Simulation summary

CaMg2Bi2, (11-20) thin film, about 10 Å thick, with As for the outermost Bi | revTPSS | electron affinity 3.07 eV
chalcopyrite BeSiN2 (I-42d), (110) surface, 7.2 Å film | hybrid DFT (HSE06) | electron affinity 3.34 eV
GaAl4As5(010) slab (Cm, no. 8), 8.0 Å film | DFT (r2SCAN) | electron affinity 4.10 eV
SnZrO4, sheet | DFT (PBEsol) | electron affinity 5.37 eV
InAl2P3(100) slab (Cmc2_1, no. 36), 17.9 Å film | HSE06@PBE | electron affinity 3.66 eV
InScO3(11-20) slab (R3c, no. 161), 5.5 Å film | DFT (r2SCAN) | electron affinity 4.22 eV
SnPbSTe(11-20) slab (R3m, no. 160), 4.4 Å film | HSEsol | electron affinity 3.41 eV
rocksalt lead selenide(110) slab (Fm-3m, no. 225), 17.5 Å film | HSE06@PBE | electron affinity 3.85 eV [expt.: PbSe (Fm-3m): electron affinity = 4.2 eV]
zinc-blende InSb (F-43m), (110) surface, 7.0 Å film | DFT (LDA) | electron affinity 4.55 eV [expt.: electron affinity = 4.59 eV (single crystal, (110) face, photoelectric threshold minus gap)]
NaLiC2(100) slab (Imm2, no. 44), 4.1 Å film | HSE06@PBE | electron affinity 0.78 eV
SnSSe (C2/m, no. 12), isolated sheet, 2 layers | revPBE+D3(BJ) | electron affinity 5.11 eV
In3AlP4(11-20) slab (P3m1, no. 156), 6.1 Å film | DFT (PBEsol) | electron affinity 4.38 eV
rutile titanium dioxide(100) slab, 6.9 Å film | DFT (PBE) | electron affinity 5.68 eV [expt.: TiO2 (rutile, P42/mnm): electron affinity = 4 eV (single crystal, vacuum-reduced n-type, derived using Au work function 4.9 eV, Au Schottky barrier height)]
TaNbO5(010) slab (P2_1/m, no. 11), 7.7 Å film | DFT (PBE) | electron affinity 4.04 eV
Cd5S4Te(11-20) slab (R3m, no. 160), 8.4 Å film | DFT (LDA) | electron affinity 4.43 eV
Pb3Se2Te(001) slab (Immm, no. 71), 13.2 Å film | DFT (PBEsol) | electron affinity 3.89 eV
platinum disulfide (P-3m1, no. 164), isolated sheet, 1 layer | DFT (PBEsol) | electron affinity 4.37 eV
YSc2In2N5(010) slab (Imm2, no. 44), 4.6 Å film | r²SCAN+rVV10 | electron affinity 2.70 eV
Sc3Sb3SeS2Te6, isolated sheet | RPBE (remark: doubtful) | electron affinity 3.19 eV
Ga3AsSb2 (I-4m2), (100) surface, 8.4 Å film | PBE+D4 | electron affinity 4.08 eV
InGaS2 (P6_3mc, no. 186), isolated sheet, 2 layers | HSE06+D3(BJ) (remark: doubtful) | electron affinity 4.46 eV
Sc2TaNbO8(001) slab (Immm, no. 71), 3.4 Å film | DFT (r2SCAN) | electron affinity 4.08 eV
zinc selenide, (110) thin film, about 8 Å thick | revTPSS | electron affinity 3.57 eV
HfZrSeS2O3, isolated sheet | DFT (LDA) (remark: doubtful) | electron affinity 4.53 eV
GeSiN2O(010) slab (Cc, no. 9), 11.3 Å film | DFT (LDA) | electron affinity 4.37 eV
thenardite (Na2SO4) (Fddd), (010) surface, 7.3 Å film | HSE03 | electron affinity 1.84 eV
BiSb3Te6 (Cm, no. 8), isolated sheet, 2 layers | r²SCAN+rVV10 | electron affinity 4.20 eV
2H-calcium digermanide(11-20) slab, 8.0 Å film | PBE+D3(BJ) | electron affinity 3.76 eV
orthorhombic tin monosulfide(010) slab (Pnma, no. 62), 8.0 Å film | HSE06@PBE | electron affinity 3.87 eV [expt.: SnS (Pnma): electron affinity = 3.65 eV (single crystal, 300 K, XPS and IPES)]
In2GaAs3, (11-20) film, about 11 Å thick ({110} on the underlying cubic axes), with Sb for the outermost As | DFT (PBE) | electron affinity 4.08 eV
Sc2Te3 (R-3m), sheet, 3 layers | DFT (r2SCAN) | electron affinity 4.92 eV
magnesium germanium nitride(11-20) slab (P3m1, no. 156), 4.8 Å film | PBE+D3 | electron affinity 4.27 eV